Simulation summary

Task: estimate the DFT (PBEsol) result for Cr/Pd(111) (single adatom, B step, triangular microfacet) (remark: the same calculation in r2SCAN+rVV10 missed its lab check on metal adatoms; the program warned about an electronic state; one such structure, met by chance).
Answer: adsorption energy relative to the gas-phase atom after incorporation into or restructuring of the surface -4.500 eV

Task: estimate the r²SCAN+rVV10 result for a single Nb adatom on Cu(110) (remark: this method missed its lab check on metal adatoms; functionals disagree on its spin; one such structure, met by chance).
Answer: adsorption energy relative to the gas-phase atom after incorporation into or restructuring of the surface -4.860 eV

Task: estimate the r²SCAN+rVV10 result for a lone Co ad-atom directly on InP(110), with no layer in between (remark: this method missed its lab check on metal adatoms; one such structure, met by chance).
Answer: adsorption energy relative to the gas-phase atom after incorporation into or restructuring of the surface -3.543 eV

Task: estimate the r²SCAN+rVV10 result for an isolated Os adatom on Cl-passivated Si(111) with one Cl per top-layer Si atom (remark: this method missed its lab check on metal adatoms; one such structure, met by chance).
Answer: adsorption energy relative to the gas-phase atom after incorporation into or restructuring of the surface -5.776 eV

Q: What does r²SCAN+rVV10 give for a single C adatom on Ag(110) (remark: not checked against measurements; one such structure, met by chance)?
A: The adsorption energy relative to the gas-phase atom after incorporation into or restructuring of the surface is -3.694 eV.